First-principles data

In2AlP2As [P3m1, No. 156], (11-20)-oriented surface, 4.2 Å thin film | r2SCAN+D3(BJ) | computed band gap E_g 2.17 eV
SrCaHfSnO6 [I-4] | MACE-MPA-0 (machine-learned potential) | formation energy referenced to the I4/m phases of Sr2HfSnO6 and Ca2HfSnO6 0.217 meV atom⁻¹
MgMn4O6 [P-1, No. 2], neutral O monovacancy (VO) (site 3 of 3), supercell of 33 atoms | PBEsol | M_tot per cell 6 μ_B | maximum local spin moment 3.742 μ_B
MoRu [P-6m2], (11-20) surface, 9.6 Å film | PBEsol | WF 4.34 eV
thortveitite-type In2Si2O7, (110)-oriented surface, 5.2 Å thin film | HSE06@PBE | VBM depth below vacuum 8.66 eV
AlCu [C2/m, No. 12], (001)-oriented surface, 4.3 Å thin film | rVV10 | DOS near E_F (about ±0.2 eV) 0.414 states/eV per atom
Cd2SeTe [R3m], neutral Te-on-Se antisite, 28-atom cell | PBEsol | computed widest band gap in the vicinity of the Fermi level 0.225 eV | computed energy separation between the highest filled and lowest empty states 0.225 eV
bulk Janus 3R-MoSSe | r²SCAN (remark: doubtful: it includes the strain energy of another functional's geometry) | ΔH_f -0.84 eV per atom
La4Sn3 [I-43d, No. 220] | PBEsol | mass density 6.703 g/cc | average nearest-neighbour interatomic distance 3.225 Å | a-axis lattice constant 9.668 Å | average bond length from Sn to its 8 closest atoms 3.350 Å
Mg3SSeTe [P3m1, No. 156] | PET-OMat-S (machine-learned potential) | volume per atom 27.9 Å3/atom
HfSeTe [P3m1, No. 156], sheet, thickness of 2 layers | LDA+SOC | computed band gap E_g 0.00 eV
MnP-type NiSi, (001)-oriented surface, 8.2 Å thin film | LDA | average nearest-neighbour interatomic distance 2.238 Å | z_max − z_min of the slab's atomic positions 6.712 Å | minimum distance between any two atoms 2.202 Å